formula	symmetry	functional	formation energy [eV/atom]	experiment
K2TlRh3F12	R-3m	DFT-r2SCAN	-2.12	-
KGe3SbO9	P-6c2	DFT-r2SCAN	-1.81	-
NdIr3B2	P6/mmm	DFT-r2SCAN	-0.71	-
Na6IrO6(O2)	P-1	DFT-r2SCAN	-1.29	-
BaAlPbH	P3m1	r2SCAN+rVV10	-0.56	-
Au2Al	Cmc2_1	DFT-r2SCAN	-0.32	Au2Al (phase not stated): formation enthalpy -25 kcal/mol (298 K)
Ba4Pt3Ge	Pmm2	DFT-r2SCAN	-0.80	-
Sr2Ca17	R-3m	DFT-r2SCAN	0.10	-
K4TlCe3Se8	R-3m	r2SCAN+rVV10	-1.70	-
Ca2AgUS5	Cmc21	DFT-r2SCAN	-1.68	-
TiNb11	Cmmm	DFT-r2SCAN	0.01	-
K2LiSbS4	I-42m	r2SCAN+rVV10	-1.05	-